We ran DFT-r2SCAN on FrNa2Cu3P2 (R-3m) and found that its electron effective mass for density of states calculations is 0.24 m₀, its CB effective density of states at 300 K is 2.9e+18 cm⁻³, its energy difference between the first and second conduction bands is 1.24 eV, its hole effective mass is 0.51 m₀, its m_dh* is 1.1 m₀ and its valence-band effective DOS at 300 K is 2.7e+19 cm⁻³.
We ran r2SCAN+rVV10 on Rb3Bi2InS6 (C2/m) and found that its electron effective mass for density of states calculations is 0.61 m₀, its CB effective density of states at 300 K is 1.2e+19 cm⁻³, its energy difference between the first and second conduction bands is 0.35 eV, its hole effective mass is 1.4 m₀, its m_dh* is 6.8 m₀ and its valence-band effective DOS at 300 K is 4.5e+20 cm⁻³.
We ran r2SCAN+rVV10 on C9H15N3O (P-1) and found that its electron effective mass for density of states calculations is 4.7 m₀, its CB effective density of states at 300 K is 2.5e+20 cm⁻³, its energy difference between the first and second conduction bands is 0.16 eV, its hole effective mass is 6.8 m₀, its m_dh* is 8.0 m₀ and its valence-band effective DOS at 300 K is 5.7e+20 cm⁻³.
When Ba2HfSe2S2 (I4/mmm) is calculated with r2SCAN+rVV10, the electron effective mass for density of states calculations is 0.92 m₀, the CB effective density of states at 300 K is 2.2e+19 cm⁻³, the energy difference between the first and second conduction bands is 0.82 eV, the hole effective mass is 0.90 m₀, the m_dh* is 2.1 m₀ and the valence-band effective DOS at 300 K is 7.8e+19 cm⁻³.
We ran r2SCAN+U on Li6Mn2O7 (P-1) and found that its electron effective mass for density of states calculations is 9.0 m₀, its CB effective density of states at 300 K is 6.8e+20 cm⁻³, its ΔE to next CB (same spin) is 0.12 eV, its hole effective mass is 5.1 m₀, its m_dh* is 7.1 m₀ and its valence-band effective DOS at 300 K is 4.8e+20 cm⁻³.
We ran DFT-r2SCAN on K2H7P3O9 (P-1) and found that its electron effective mass for density of states calculations is 5.6 m₀, its CB effective density of states at 300 K is 3.3e+20 cm⁻³, its energy difference between the first and second conduction bands is 0.09 eV, its hole effective mass is 14 m₀, its m_dh* is 16 m₀ and its valence-band effective DOS at 300 K is 1.7e+21 cm⁻³.
We ran DFT-r2SCAN on K2CaV2O7 (P-1) and found that its electron effective mass for density of states calculations is 14 m₀, its CB effective density of states at 300 K is 1.4e+21 cm⁻³, its energy difference between the first and second conduction bands is 0.00 eV, its hole effective mass is 8.9 m₀, its m_dh* is 8.9 m₀ and its valence-band effective DOS at 300 K is 6.7e+20 cm⁻³.
When OsO2F3 (Pc) is calculated with r2SCAN+rVV10, the electron effective mass for density of states calculations is 17 m₀, the CB effective density of states at 300 K is 1.7e+21 cm⁻³, the energy difference between the first and second conduction bands is 0.00 eV, the m_dh* is 26 m₀, the valence-band effective DOS at 300 K is 3.4e+21 cm⁻³ and the energy separation between the two highest valence bands is 0.00 eV.
We ran r2SCAN+rVV10 on NaLiTeSe3 (P2_1/m) and found that its electron effective mass for density of states calculations is 0.28 m₀, its CB effective density of states at 300 K is 3.8e+18 cm⁻³, its energy difference between the first and second conduction bands is 0.61 eV, its hole effective mass is 1.2 m₀, its m_dh* is 5.3 m₀ and its valence-band effective DOS at 300 K is 3.1e+20 cm⁻³.
We ran r2SCAN+rVV10 on Cs2PaOI5 (I4mm) and found that its electron effective mass for density of states calculations is 26 m₀, its CB effective density of states at 300 K is 3.2e+21 cm⁻³, its energy difference between the first and second conduction bands is 0.07 eV, its hole effective mass is 1.1 m₀, its m_dh* is 3.1 m₀ and its valence-band effective DOS at 300 K is 1.4e+20 cm⁻³.
When Na2Pb3PuSe6 (C2/m) is calculated with r2SCAN+rVV10, the electron effective mass for density of states calculations is 7.0 m₀, the CB effective density of states at 300 K is 4.6e+20 cm⁻³, the ΔE to next CB (same spin) is 0.11 eV, the hole effective mass is 0.81 m₀, the m_dh* is 1.4 m₀ and the valence-band effective DOS at 300 K is 4e+19 cm⁻³.
When Mg2MnPuO6 (R3) is calculated with r2SCAN+U, the electron effective mass for density of states calculations is 2.7 m₀, the CB effective density of states at 300 K is 1.1e+20 cm⁻³, the ΔE to next CB (same spin) is 0.28 eV, the separation between the spin-up and spin-down conduction band minima is 1.39 eV, the hole effective mass is 5.2 m₀ and the m_dh* is 6.6 m₀.